Relaxed structures from a DFT study of Fe on In's site at the In core of the 30° Shockley partial in InP (F-43m)

They can include metastable forms and reference structures, such as a clean host or a free molecule. Learned potentials proposed many of the starting structures, and made any amorphous part.

The defect in the perfect supercell (FeIn287P288, charge +1, net moment 4 μB), relaxed in r2SCAN:
576
Lattice="21.7031 -20.4618 0 21.7031 20.4618 0 0 0 16.707" pbc="T T T"
P 21.702 -17.905 -0.002
In 24.114 -17.051 -0.002
In 19.292 -13.643 -0.001
P 12.057 -11.086 -0.001
P 19.293 -11.084 -0.001
In 14.469 -10.233 -0.001
In 21.704 -10.23 -0.001
P 14.469 -7.674 -0.001
P 21.707 -7.672 -0.001
In 9.643 -6.823 -0.001
In 16.881 -6.82 -0.001
In 24.12 -6.821 -0.001
P 9.644 -4.264 -0.001
P 16.88 -4.261 -0.001
P 24.116 -4.262 -0.001
In 4.82 -3.412 -0.001
In 12.056 -3.411 -0.001
In 19.291 -3.408 -0.001
P 4.822 -0.853 -0.002
P 12.056 -0.852 -0.001
P 26.526 -0.853 -0.001
P 19.29 -0.849 -0.001
In 7.233 0 -0.001
In 14.467 0.002 -0.001
In 21.702 0.001 -0.001
P 7.234 2.56 -0.001
P 14.467 2.562 -0.002
P 21.701 2.56 -0.001
P 28.938 2.555 -0.001
In 9.645 3.413 -0.002
In 16.877 3.417 -0.001
In 24.114 3.41 -0.001
In 31.35 3.402 -0.002
P 9.646 5.973 -0.001
P 24.113 5.968 -0.001
P 31.35 5.961 -0.001
In 19.29 6.824 -0.002
In 26.525 6.819 -0.001
In 33.76 6.816 -0.001
P 26.524 9.377 -0.001
In 28.936 10.227 -0.001
P 28.935 12.786 -0.001
In 24.108 13.641 -0.002
In 34.969 -6.825 2.042
In 20.498 -17.051 2.087
P 20.499 -14.493 2.087
P 27.731 -14.494 2.087
In 15.675 -13.644 2.087
In 22.911 -13.64 2.087
P 15.675 -11.085 2.087
P 22.913 -11.081 2.087
P 30.143 -11.084 2.087
In 10.851 -10.234 2.088
In 18.087 -10.231 2.087
In 25.325 -10.23 2.086
P 10.85 -7.675 2.088
P 18.088 -7.672 2.087
P 25.336 -7.671 2.082
P 32.558 -7.674 2.081
In 13.262 -6.822 2.088
In 20.5 -6.819 2.088
In 27.752 -6.822 2.078
P 6.026 -4.265 2.087
P 13.262 -4.263 2.087
P 20.497 -4.26 2.088
P 27.737 -4.264 2.084
P 34.969 -4.267 2.081
In 8.438 -3.412 2.087
In 15.673 -3.409 2.088
In 22.91 -3.41 2.088
In 30.149 -3.417 2.083
In 37.377 -3.411 2.086
P 1.203 -0.854 2.086
P 8.439 -0.853 2.087
P 22.908 -0.851 2.088
P 30.147 -0.859 2.084
P 37.378 -0.853 2.087
P 15.673 -0.85 2.087
In 3.614 -0.001 2.087
In 10.85 0.001 2.087
In 18.084 0.004 2.088
In 25.32 -0.001 2.088
In 32.562 -0.023 2.077
In 39.789 0 2.087
P 32.559 2.54 2.082
P 3.616 2.557 2.087
P 10.85 2.56 2.086
P 18.083 2.564 2.087
P 25.32 2.558 2.088
P 39.79 2.558 2.087
In 6.027 3.409 2.087
In 13.261 3.415 2.086
In 20.496 3.413 2.088
In 27.732 3.408 2.088
In 34.967 3.403 2.086
P 13.259 5.975 2.085
P 20.494 5.971 2.087
P 27.731 5.966 2.088
P 34.967 5.963 2.086
In 8.438 6.82 2.088
In 15.665 6.842 2.077
In 22.907 6.821 2.088
In 30.143 6.815 2.088
P 15.658 9.407 2.067
P 22.905 9.38 2.087
P 30.143 9.374 2.087
In 10.85 10.231 2.087
In 18.076 10.238 2.082
In 25.317 10.23 2.087
P 18.054 12.795 2.066
P 25.314 12.788 2.087
In 20.474 13.642 2.077
In 27.727 13.638 2.088
P 20.491 16.199 2.084
In 22.904 17.05 2.086
P 21.703 -17.904 4.176
In 24.114 -17.052 4.176
P 16.882 -14.493 4.175
P 24.114 -14.493 4.176
In 19.293 -13.64 4.176
In 26.525 -13.642 4.176
P 12.058 -11.086 4.175
P 19.294 -11.082 4.175
P 26.527 -11.084 4.176
In 14.469 -10.232 4.176
In 21.706 -10.229 4.175
In 28.938 -10.233 4.176
P 14.47 -7.673 4.176
P 21.71 -7.671 4.174
P 28.943 -7.675 4.174
In 9.642 -6.823 4.176
In 16.882 -6.82 4.176
In 24.124 -6.821 4.172
In 31.354 -6.823 4.172
P 9.644 -4.264 4.176
P 16.88 -4.261 4.176
P 24.118 -4.263 4.175
P 31.352 -4.265 4.174
P 38.582 -4.262 4.174
In 4.819 -3.413 4.175
In 12.055 -3.411 4.176
In 19.291 -3.407 4.177
In 26.53 -3.413 4.174
In 33.763 -3.417 4.171
P 4.82 -0.854 4.175
P 12.056 -0.852 4.175
P 26.529 -0.855 4.174
P 33.764 -0.859 4.174
P 40.994 -0.852 4.175
P 19.29 -0.847 4.177
In -0.001 0 4.175
In 7.232 -0.002 4.176
In 14.466 0.003 4.175
In 21.703 0.002 4.177
In 28.941 -0.005 4.174
In 36.174 -0.002 4.175
P 7.232 2.556 4.175
P 14.466 2.562 4.175
P 21.701 2.561 4.177
P 28.94 2.553 4.174
P 36.173 2.556 4.175
In 9.643 3.409 4.176
In 16.875 3.422 4.173
In 24.113 3.41 4.177
In 31.353 3.399 4.172
In 38.584 3.41 4.175
P 9.644 5.968 4.176
P 16.87 5.984 4.168
P 24.112 5.969 4.177
P 31.351 5.959 4.174
In 12.054 6.822 4.176
In 19.285 6.826 4.174
In 26.524 6.819 4.177
In 33.761 6.816 4.175
P 12.055 9.379 4.175
P 19.282 9.385 4.171
P 26.523 9.377 4.176
In 14.464 10.238 4.171
In 21.695 10.233 4.173
In 28.936 10.226 4.177
P 14.459 12.795 4.154
P 21.685 12.791 4.168
P 28.933 12.786 4.176
In 16.872 13.642 4.17
In 24.101 13.64 4.172
P 24.109 16.198 4.174
In 19.289 17.052 4.175
In 20.498 -17.051 6.264
P 20.498 -14.493 6.264
P 27.73 -14.495 6.264
In 15.676 -13.641 6.264
In 22.909 -13.64 6.264
P 15.676 -11.083 6.264
P 22.91 -11.082 6.264
P 30.142 -11.085 6.264
In 18.088 -10.23 6.264
In 25.321 -10.231 6.264
P 10.85 -7.675 6.264
P 18.091 -7.671 6.264
P 25.325 -7.673 6.264
P 32.556 -7.674 6.263
In 13.262 -6.822 6.264
In 20.504 -6.819 6.264
In 27.737 -6.822 6.264
In 34.965 -6.821 6.262
P 6.024 -4.265 6.263
P 13.262 -4.262 6.264
P 20.5 -4.26 6.264
P 27.735 -4.264 6.264
P 34.968 -4.264 6.262
In 8.436 -3.413 6.264
In 15.673 -3.408 6.264
In 22.912 -3.411 6.264
In 30.146 -3.414 6.263
In 37.378 -3.41 6.263
P 1.204 -0.853 6.264
P 8.437 -0.854 6.264
P 22.91 -0.852 6.264
P 30.146 -0.856 6.263
P 37.379 -0.852 6.263
P 15.672 -0.848 6.264
In 3.616 -0.001 6.264
In 10.849 -0.001 6.264
In 18.082 0.009 6.264
In 25.323 -0.002 6.264
In 32.557 -0.006 6.264
In 39.789 0.001 6.264
P 3.616 2.557 6.264
P 10.849 2.558 6.264
P 18.079 2.57 6.264
P 25.322 2.556 6.264
P 32.558 2.552 6.264
P 39.79 2.559 6.264
In 6.027 3.409 6.264
In 13.259 3.412 6.264
In 20.493 3.415 6.264
In 27.734 3.406 6.264
In 34.968 3.408 6.264
P 13.26 5.97 6.263
P 20.49 5.974 6.264
P 27.732 5.964 6.264
P 34.968 5.967 6.264
In 8.438 6.819 6.264
In 15.669 6.828 6.264
In 22.904 6.823 6.264
In 30.146 6.812 6.264
P 15.667 9.387 6.263
P 22.9 9.382 6.263
P 30.144 9.372 6.264
In 10.85 10.229 6.263
In 18.08 10.235 6.263
In 25.314 10.23 6.264
In 32.554 10.227 6.264
P 18.075 12.792 6.262
P 25.307 12.789 6.263
In 20.488 13.642 6.263
In 27.722 13.638 6.264
P 20.494 16.2 6.263
In 22.906 17.051 6.264
P 21.703 -17.904 8.352
In 24.114 -17.052 8.353
P 16.882 -14.493 8.353
P 24.114 -14.493 8.353
In 19.293 -13.64 8.353
In 26.525 -13.642 8.353
P 12.058 -11.086 8.353
P 19.294 -11.082 8.353
P 26.527 -11.083 8.353
In 14.469 -10.232 8.353
In 21.706 -10.229 8.354
In 28.938 -10.232 8.352
P 14.47 -7.673 8.352
P 21.71 -7.671 8.354
P 28.943 -7.674 8.354
In 9.642 -6.823 8.352
In 16.882 -6.82 8.352
In 24.124 -6.821 8.356
In 31.354 -6.822 8.354
P 9.644 -4.264 8.352
P 16.88 -4.261 8.352
P 24.118 -4.263 8.353
P 31.352 -4.265 8.352
P 38.582 -4.262 8.351
In 4.819 -3.413 8.353
In 12.055 -3.411 8.353
In 19.291 -3.407 8.352
In 26.53 -3.413 8.354
In 33.763 -3.417 8.354
P 4.82 -0.854 8.353
P 12.056 -0.851 8.353
P 26.529 -0.855 8.353
P 33.764 -0.859 8.353
P 40.994 -0.852 8.352
P 19.29 -0.847 8.351
In -0.001 0 8.352
In 7.232 -0.002 8.353
In 14.466 0.003 8.353
In 21.703 0.002 8.351
In 28.941 -0.005 8.354
In 36.173 -0.001 8.352
P 7.232 2.557 8.352
P 14.466 2.563 8.353
P 21.701 2.561 8.351
P 28.94 2.554 8.353
P 36.173 2.557 8.352
In 9.643 3.409 8.352
In 16.874 3.422 8.355
In 24.114 3.41 8.351
In 31.353 3.399 8.356
In 38.584 3.41 8.352
P 9.644 5.968 8.352
P 16.87 5.984 8.359
P 24.112 5.969 8.351
P 31.352 5.959 8.354
In 12.054 6.822 8.352
In 19.285 6.826 8.354
In 26.525 6.819 8.351
In 33.761 6.817 8.353
P 12.055 9.379 8.351
P 19.282 9.385 8.355
P 26.523 9.377 8.351
In 14.464 10.237 8.355
In 21.695 10.233 8.354
In 28.936 10.226 8.351
P 14.46 12.795 8.369
P 21.685 12.792 8.358
P 28.933 12.786 8.351
In 16.872 13.642 8.354
In 24.102 13.64 8.355
P 24.11 16.198 8.352
In 19.289 17.052 8.351
In 20.498 -17.051 10.441
P 20.499 -14.492 10.441
P 27.731 -14.494 10.441
In 15.675 -13.644 10.442
In 22.911 -13.64 10.442
P 15.675 -11.085 10.441
P 22.913 -11.081 10.442
P 30.143 -11.083 10.441
In 10.851 -10.234 10.441
In 18.087 -10.231 10.441
In 25.325 -10.229 10.443
P 10.85 -7.675 10.44
P 18.088 -7.672 10.441
P 25.336 -7.671 10.445
P 32.559 -7.674 10.444
In 13.262 -6.822 10.441
In 20.5 -6.819 10.441
P 6.026 -4.265 10.44
P 13.262 -4.263 10.441
P 20.497 -4.26 10.44
P 27.737 -4.264 10.443
P 34.969 -4.267 10.443
In 8.438 -3.412 10.441
In 15.673 -3.409 10.441
In 22.91 -3.41 10.441
In 30.149 -3.416 10.444
In 37.377 -3.411 10.439
P 1.203 -0.854 10.441
P 8.439 -0.853 10.441
P 22.909 -0.851 10.44
P 30.147 -0.858 10.443
P 37.378 -0.853 10.44
P 15.673 -0.85 10.441
In 3.615 -0.001 10.441
In 10.85 0.001 10.441
In 18.084 0.004 10.44
In 25.321 -0.001 10.44
In 39.789 0 10.44
P 32.559 2.541 10.446
P 3.616 2.557 10.441
P 10.85 2.561 10.441
P 18.083 2.564 10.44
P 25.32 2.558 10.44
P 39.79 2.558 10.441
In 6.027 3.41 10.441
In 13.261 3.415 10.442
In 20.496 3.413 10.44
In 27.732 3.408 10.441
In 34.967 3.404 10.442
P 13.259 5.975 10.442
P 20.494 5.971 10.44
P 27.731 5.966 10.44
P 34.967 5.963 10.442
In 8.438 6.821 10.44
In 22.907 6.821 10.44
In 30.144 6.815 10.441
P 22.905 9.379 10.44
P 30.143 9.374 10.44
In 10.85 10.232 10.439
In 18.076 10.237 10.445
In 25.317 10.23 10.44
P 25.314 12.788 10.44
In 20.475 13.642 10.45
In 27.727 13.639 10.44
P 20.491 16.199 10.441
In 22.904 17.05 10.441
In 27.752 -6.822 10.451
In 34.97 -6.825 10.483
In 32.562 -0.022 10.45
In 15.664 6.842 10.451
P 15.658 9.408 10.459
P 18.055 12.795 10.458
P 21.702 -17.905 12.53
In 24.114 -17.051 12.53
P 16.88 -14.497 12.53
P 24.117 -14.492 12.53
In 19.292 -13.643 12.53
In 26.529 -13.639 12.53
P 12.057 -11.086 12.529
P 19.293 -11.084 12.53
P 26.532 -11.081 12.531
In 14.469 -10.233 12.53
In 21.705 -10.23 12.53
In 28.944 -10.227 12.531
P 14.469 -7.673 12.529
P 21.707 -7.671 12.529
P 28.97 -7.67 12.541
In 9.643 -6.823 12.529
In 16.881 -6.82 12.529
In 24.12 -6.82 12.53
P 9.644 -4.264 12.529
P 16.88 -4.261 12.529
P 24.116 -4.262 12.529
P 31.355 -4.268 12.533
P 38.576 -4.265 12.528
In 4.821 -3.411 12.529
In 12.056 -3.411 12.529
In 19.291 -3.408 12.529
In 26.527 -3.411 12.53
P 4.822 -0.853 12.529
P 12.056 -0.851 12.529
P 26.526 -0.853 12.529
P 33.769 -0.887 12.541
P 40.991 -0.855 12.529
P 19.29 -0.849 12.529
In -0.003 -0.001 12.53
In 7.233 0.001 12.53
In 14.467 0.002 12.529
In 21.703 0.001 12.529
In 28.938 -0.003 12.53
In 36.171 -0.01 12.531
P 36.172 2.549 12.53
P 7.234 2.56 12.529
P 14.467 2.562 12.529
P 21.702 2.56 12.528
P 28.938 2.555 12.529
In 9.645 3.414 12.53
In 16.877 3.417 12.529
In 24.114 3.41 12.529
In 31.351 3.402 12.53
In 38.583 3.405 12.53
P 9.647 5.974 12.529
P 16.876 5.977 12.53
P 24.113 5.968 12.528
P 31.35 5.962 12.529
In 12.056 6.828 12.531
In 19.29 6.824 12.529
In 26.525 6.819 12.529
In 33.76 6.817 12.53
P 12.056 9.389 12.53
P 19.288 9.381 12.528
P 26.524 9.377 12.528
In 21.7 10.231 12.529
In 28.936 10.227 12.529
P 21.695 12.789 12.529
P 28.935 12.786 12.528
In 16.83 13.64 12.549
In 24.108 13.641 12.529
P 24.112 16.199 12.529
In 19.285 17.049 12.53
In 31.393 -6.826 12.557
In 33.778 -3.455 12.555
In 14.451 10.28 12.551
P 14.379 12.856 12.674
In 20.492 -17.058 14.618
P 20.496 -14.498 14.618
P 27.742 -14.483 14.617
In 15.675 -13.644 14.618
In 22.908 -13.643 14.618
P 15.675 -11.085 14.618
P 22.91 -11.084 14.618
P 30.166 -11.06 14.617
In 10.851 -10.234 14.618
In 18.087 -10.231 14.618
In 25.322 -10.231 14.618
In 32.578 -10.186 14.617
P 10.85 -7.675 14.617
P 18.088 -7.672 14.618
P 25.329 -7.672 14.617
P 32.729 -7.611 14.616
In 13.262 -6.822 14.618
In 20.5 -6.819 14.618
In 27.742 -6.822 14.617
Fe 34.965 -6.821 14.616
P 34.968 -4.449 14.615
P 6.027 -4.264 14.617
P 13.262 -4.263 14.617
P 20.497 -4.261 14.618
P 27.733 -4.264 14.617
In 37.344 -3.451 14.616
In 8.438 -3.412 14.618
In 15.673 -3.409 14.618
In 22.909 -3.41 14.618
In 30.144 -3.413 14.616
P 1.205 -0.851 14.617
P 8.439 -0.852 14.617
P 22.908 -0.851 14.617
P 30.144 -0.855 14.617
P 37.364 -0.884 14.617
P 15.673 -0.85 14.617
In 3.617 0.002 14.617
In 10.85 0 14.618
In 18.084 0.004 14.618
In 25.32 0 14.618
In 32.558 -0.013 14.617
In 39.777 -0.018 14.617
P 32.557 2.547 14.617
P 39.783 2.544 14.617
P 3.62 2.562 14.617
P 10.851 2.56 14.617
P 18.083 2.564 14.617
P 25.32 2.558 14.617
In 6.032 3.418 14.618
In 13.261 3.413 14.617
In 20.496 3.412 14.618
In 27.731 3.408 14.618
In 34.966 3.405 14.617
P 13.261 5.973 14.617
P 20.495 5.971 14.617
P 27.731 5.966 14.617
P 34.967 5.964 14.617
In 8.451 6.838 14.618
In 15.669 6.831 14.617
In 22.907 6.821 14.617
In 30.143 6.815 14.618
P 15.669 9.392 14.616
P 22.906 9.379 14.617
P 30.143 9.374 14.617
In 18.083 10.234 14.617
In 25.318 10.23 14.617
P 18.074 12.79 14.615
P 25.315 12.788 14.617
In 20.487 13.642 14.616
In 27.728 13.639 14.617
P 20.494 16.2 14.617
In 22.907 17.052 14.617
P 14.379 12.854 16.558
P 16.88 -14.498 16.705
P 24.117 -14.493 16.705
In 26.528 -13.639 16.705
P 26.532 -11.081 16.705
In 28.944 -10.228 16.704
P 28.97 -7.67 16.694
In 31.393 -6.826 16.676
P 31.355 -4.268 16.699
P 38.576 -4.265 16.703
In 33.778 -3.456 16.676
In 26.527 -3.411 16.705
P 33.769 -0.888 16.693
P 40.991 -0.855 16.705
In -0.003 -0.001 16.705
In 28.938 -0.003 16.705
In 36.171 -0.011 16.703
P 36.172 2.549 16.704
In 38.582 3.405 16.705
P 16.876 5.977 16.704
In 12.055 6.828 16.704
P 12.056 9.388 16.703
P 19.288 9.382 16.705
In 21.699 10.231 16.705
In 14.451 10.278 16.682
P 21.694 12.789 16.704
In 16.83 13.64 16.682
P 24.111 16.199 16.705
In 19.285 17.049 16.703
